1. CaRuGe (P4/nmm): r²SCAN shear modulus 42 GPa, Young's modulus 106 GPa